{"compound": "cubic Y2O3", "space_group": "Ia-3", "system": "Al on Y's site, on the Y site with 6 O neighbours at a mean 2.28 Å, net spin 2 μB at charge +2 and 1 μB at charge +1", "method": "HISS", "remark": "the host also self-traps holes; such values missed their lab check", "vertical photoionization energy (hole release from charge +2) [eV]": 2.58}
{"compound": "surface reaction between adsorbed Rh(acac)2 and O yielding Rh(acac)* and CH3C(O)2CHC(CH3)O* at Rh(100)", "system": "acac: acetylacetonate", "method": "optB88-vdW//rev-vdW-DF2", "remark": "this method puts whole depositions too far uphill", "reaction energy (each species adsorbed separately) [eV]": 0.48}
{"compound": "clean (110) surface of RuAl", "system": "O atom (bonded to H and C, and to Ru of the surface) of intact adsorbed phenol, adsorbed at an areal density of 1.00/nm²", "method": "r²SCAN ΔSCF on r²SCAN+rVV10 geometries", "remark": "its lab check passed, but had no case like this", "core-level O 1s binding energy (from the Fermi level, calibrated to one measured line) [eV]": 533.48}
{"compound": "amorphous Ga-Zn oxide (Ga:Zn = 2:1)", "system": "O atom (bonded to 2 Ga and 1 Zn; 2.85 Å from the defect) at an O vacancy holding one H (charge -1; as H on metal; the missing O was bonded to 3 Ga; nearest metals Ga at 1.7 Å, Ga at 1.8 Å, Ga at 2.2 Å, Zn at 2.9 Å and Ga at 3.1 Å)", "method": "r2SCAN", "remark": "not checked against measurements; a learned potential made the glass; metals trap two of the electrons; without the cell's charged background, about 0.2 eV higher per unit of positive charge; with the core hole its sign may differ", "initial-state O 1s binding-energy shift (relative to its element's mean in the defect-free film) [eV]": -0.24, "initial-state O 1s binding-energy shift (relative to the same atom without the defect) [eV]": 0.01}
{"compound": "adsorbed Mo monomer on a pseudomorphic Ti double layer on Ta(110)", "method": "r²SCAN+rVV10", "remark": "this method missed its lab check on metal adatoms; the added element's arrangement is assumed", "adsorption energy from the free atom (negative if bound) [eV]": -4.107}
{"compound": "wurtzite aluminum nitride", "space_group": "P63mc, #186", "system": "aluminum-site titanium, net magnetization 0 μB (q = +1), 1 μB (q = 0)", "method": "HISS + one-dimensional multiphonon theory with HSE06 coupling", "remark": "from an extrapolated curve; other routes probably dominate; such values missed their lab check badly, and real capture can be far faster", "direct multiphonon capture cross-section at 300 K (electron capture at charge +1) [cm²]": 2.9e-22}
{"compound": "oxygen vacancy in amorphous In–Ga–Zn–O (In:Ga:Zn = 10:1:1)", "system": "average of 7 O sites with 3 nearest-neighbor In", "method": "HSE06", "remark": "a learned potential made the glass; not checked against measurements; the RPA puts such levels lower in energy; leaves out sites that trap nothing; some of its traps are shallow in r2SCAN, and may ionise in a larger cell", "transition level below conduction band (+2/0) [eV]": -0.42}
{"compound": "interstitial O near the a-HfO2/a-InGaZnO4 interface", "system": "0.0 Å into a-HfO2 from interface 1, q = +2: 2 O neighbours, q = -2: 1 Ga + 1 Hf + 1 Zn neighbours", "method": "HSE06", "remark": "one site in one model; the glass itself may hold the carrier; its depth differs with its charge; this method missed its lab check; includes rebonding", "mass-weighted displacement ΔQ between the charge states (+2/+1) [amu^½ Å]": 22.9}
{"compound": "cubic Al (aluminum)", "space_group": "Fm-3m, #225", "system": "random substitution of aluminum by cobalt, 2.9 for every 100 sites of the host lattice, starting from ferromagnetic order", "method": "r²SCAN on PBEsol geometries", "remark": "this functional tends to overestimate metals' moments", "mean size of an atom's magnetic moment [μB]": 0.01, "largest size of an atom's magnetic moment [μB]": 0.64}
{"compound": "MoF6/Si2Cl6/H2 thermal ALD of MoSi2 on Mo/Si-terminated tetragonal MoSi2(110)", "system": "doses: 10 Pa for 2 s then 100 Pa for 10 s then 100 Pa for 10 s, with 5 s purges", "method": "a mean-field microkinetic model on rev-vdW-DF2 (worse than guessing on published processes)", "remark": "this model missed its lab check; some by-products' volatility is assumed; saturation is unsure, as dense layers rebuild the surface; by-products leave only because the model's crowding weakens their binding; self-limited growth; the amount may depend on the film's assumed reach", "net Mo growth per cycle (400 °C) [atoms/nm²]": 9.0, "net Si growth per cycle (400 °C) [atoms/nm²]": 18}
{"compound": "In-Ga-Zn oxide (amorphous, 1:4:1 metal atomic ratio)", "system": "O atom (bonded to 1 Ga and 2 Zn; 2.79 Å from the defect) at an O vacancy holding one H (charge +1; as H on metal; the missing O was bonded to 1 In, 1 Ga and 1 Zn; nearest metals Ga at 2.1 Å, Zn at 2.1 Å, In at 2.7 Å, Ga at 2.7 Å and Zn at 3.1 Å)", "method": "HSE06 on r²SCAN geometries", "remark": "such values missed their lab check; a learned potential made the glass", "quadrupole coupling C_Q of ¹⁷O [MHz]": 3.38}
{"compound": "low-cristobalite SiO2 (101) facet terminated by single silanols at 4.9/nm²", "system": "C atom (in C9H17N2O3Zr; bonded to H, 2 C and Zr; C-C 1.38 to 1.42 Å, C-Zr 2.53 Å) of the adsorbed product of the step O-Zr(C5H5)(NMe2)2* + O3 → O-Zr(NMe2)2(C5H5O3)* (earlier: ZrCp(NMe2)3 binds at O-H and loses NMe2 as HNMe2), adsorbed at an areal density of 0.61/nm²", "method": "PBEsol ΔSCF on r²SCAN+rVV10 geometries", "remark": "not checked against measurements; the product may have lower forms; less sure, as electrons probably drifted into a level that the hole pulls down", "core-level C 1s binding-energy shift (relative to C bonded to H, 2 C and Zr in gaseous ZrCp(NMe2)3) [eV]": 1.09}